[PBE0-D3(BJ)//ωB97X-D3(BJ)] gas-phase ligand exchange between HfHI3 and SiH4 to form HfH2I2 and SiH3I (remark: not checked against measurements): enthalpy change from reactants to products at 298 K = 122.6 kJ/mol
[CCSD(T)//ωB97X-D3(BJ)] the gas-phase insertion Ga(CH3)3 + GeH2 → Ga(GeH2CH3)(CH3)2: enthalpy change from reactants to products at 298 K = -190.1 kJ/mol
[PW6B95-D3(BJ)//ωB97X-D3(BJ)] gas-phase proton-transfer reaction TaClF4 + HCl → TaCl2F3 + HF (remark: the same calculation in ωB97M-V missed its lab check on transition metals' reaction enthalpies): enthalpy change from reactants to products at 298 K = 28.0 kJ/mol
[r2SCAN-D4//ωB97X-D3(BJ)] gas-phase ligand exchange between CuI and AlH(CH3)2 to form CuH and Al(CH3)2I (remark: not checked against measurements): enthalpy change from reactants to products at 298 K = -8.9 kJ/mol